## MgZnSe2 (Pmn2_1)
DFT-LDA results
hole mass (harmonic mean over directions): 0.329 m_e

## EuPtGe3 (100) (I4mm), d_slab = 8.9 Å
optPBE-vdW results
spin polarisation near the Fermi level: 72.95 %
largest spin moment on one atom: 6.555 μB